At the r2SCAN+rVV10 level, L21 AlCo2Mn shows a DOS within ~0.4 eV of EF of 0.722 states/eV per atom, a spin polarisation in the vicinity of the Fermi level of 27.40 % and a maximum local spin moment of 2.894 μB.
According to r²SCAN, Mo2W5Ta in Pbam has a DOS within ~0.4 eV of EF of 0.417 states/eV per atom.
According to GGA-PBEsol, the V_Sb⁰ defect (next to 2 Ga and 2 In) in Ga3InAs2Sb2 in Pmm2 (32 atoms/cell) has a DOS within ~0.4 eV of EF of 0.134 states/eV per atom.
According to r2SCAN+SOC, Sn4PtIrCa2 in Amm2 has a DOS within ~0.4 eV of EF of 0.322 states/eV per atom.